{"formula": "yuanjiangite (SnAu)", "xc": "PBEsol", "phonon-limited TCR at 300 K [% per K]": 0.34}